Calculated properties

Task: estimate the r2SCAN result for a GaPt3Fe(010) slab (No. 15) (14.5 Å slab).
Answer: specific surface energy 1.95 J m-2

Task: estimate the HSE06 result for Cd4SSe2Te (Amm2).
Answer: unit-cell parameter a 4.372 Å, b lattice parameter 8.757 Å, c 12.37 Å, theoretical density 5.380 g/cm3, avg. NN distance rNN 2.629 Å and average distance from Cd to its 4 nearest neighbors 2.682 Å

Q: What does PET-OMat-S (machine-learned potential) give for a CsICl6(11-20) slab (No. 166) (5.0 Å slab)?
A: The specific surface energy is 0.02 J m-2.

Q: What does r2SCAN+rVV10 give for a neutral platinum monovacancy (VPt) in PtCoF6 (No. 163) (48-atom simulation cell)?
A: The computed maximum bandgap in the neighbourhood of the Fermi energy is 0.948 eV and the computed energy gap between occupied and unoccupied states is 0.183 eV.

Task: estimate the HSE06 result for a SnPbK2As2(11-20) slab (No. 156) (6.3 Å slab).
Answer: specific surface energy 0.36 J m-2

Q: What does PBEsol give for the (010) surface of CdSnO3 (P21/m) (6.5 Å film)?
A: The specific surface energy is 1.07 J m-2.

Task: estimate the PBEsol result for a neutral iridium-on-hafnium antisite (IrHf) (site 1 of 2) in GaInCo2Ir2Hf2 (No. 115) (32-atom simulation cell).
Answer: N(E) within ~0.4 eV of EF 0.515 states/eV per atom, spin polarization near EF 7.86 %, total magnetization of the cell 8.8 μ_B and maximum local spin moment 1.101 μ_B

Task: estimate the PBEsol result for hafnium on the zirconium site (HfZr) (17-fold site) in Ga3Zr5O (No. 193) (site fraction 1/20).
Answer: substitution energy E_sub 0.24 eV

Task: estimate the MACE-MPA-0 (machine-learned potential) result for a neutral zinc monovacancy (VZn) in Ga2Zn3Sr (No. 191) (36-atom cell, μi = μi(pure element)).
Answer: E_f 0.39 eV

Q: What does PBEsol give for a neutral arsenic self-interstitial (As_i) in Ga3InP2As2 (No. 160) (48-atom cell, μi = μi(pure element))?
A: The E_f is 2.75 eV.

Task: estimate the PBEsol result for ScKSeTe (No. 160).
Answer: Debye temperature ΘD from the average sound velocity 253.9 K

Task: estimate the r2SCAN result for HfSiC2 (No. 26) (remark: doubtful).
Answer: effective mass of electrons 0.68 m_e

Task: estimate the PBEsol result for a VAgK2Cl6(10-10) slab (No. 164) (11.9 Å slab).
Answer: net spin moment 0.20 μB per atom

Task: estimate the PBEsol result for NiTeS2 (No. 166).
Answer: N(E) within ~0.2 eV of EF 0.697 states/eV per atom, average Fermi velocity 5.253 10⁵ m/s, elastic stiffness coefficient c11 106.0 GPa, elastic stiffness coefficient c12 87.81 GPa, elastic stiffness coefficient c13 57.56 GPa and elastic stiffness coefficient c33 195.2 GPa

Q: What does r2SCAN+rVV10 give for a Co6Ru(10-11) slab (No. 148) (12.4 Å slab)?
A: The net spin moment is 1.82 μB per atom.

Q: What does PBEsol give for nickel on the ruthenium site (NiRu) (next to 7 Al, 6 Ru and 1 Ta) in Al5Ru6Ta (No. 12) (site fraction 1/18)?
A: The substitution energy E_sub is -0.18 eV.